DFT results

At the B3LYP-D4/C-PCM with no outer waters level, the aqueous C2H4N3⁺ ion (singlet, protonated at ring N ×2; ligand, in any protonation state: 1,2,4-triazole) shows a bond length r(N-H) at the H bearing the most positive charge of 1.023 Å and a vibrational ZPE of 191.7 kJ/mol.

At the B3LYP-D4/C-PCM with no outer waters level, aqueous C2H3N3 (singlet, protonated at ring N; ligand, in any protonation state: 1,2,3-triazole) shows a bond length r(N-H) at the H bearing the most positive charge of 1.021 Å and a vibrational ZPE of 155.2 kJ/mol.

At the B3LYP-D4/C-PCM with no outer waters level, aqueous C10H14N2O8²⁻ (singlet, protonated at amine N ×2; ligand, in any protonation state: ethylenediaminetetraacetate) shows a bond length r(N-H) at the H bearing the most positive charge of 1.050 Å and a vibrational ZPE of 687.1 kJ/mol.

According to B3LYP-D4/C-PCM with no outer waters, C6H5NO2 dissolved in water (singlet, protonated at ring N; ligand, in any protonation state: picolinate) has a bond length r(N-H) at the H bearing the most positive charge of 1.028 Å and a vibrational ZPE of 273.9 kJ/mol.

According to B3LYP-D4/C-PCM with no outer waters, C3H7NO2S dissolved in water (singlet, protonated at amine N and thiol S; ligand, in any protonation state: L-cysteinate) has a bond length r(N-H) at the H bearing the most positive charge of 1.030 Å and a vibrational ZPE of 285.5 kJ/mol.

At the B3LYP-D4/C-PCM with no outer waters level, the aqueous [Au(C2H9N2)(OH)]⁺ ion (linear, singlet, ligand bound by 1 amine N, protonated at amine N; ligand, in any protonation state: ethylenediamine) shows a bond length r(N-H) at the H bearing the most positive charge of 1.029 Å, a vibrational ZPE of 369.8 kJ/mol and a ligancy of Au of 2.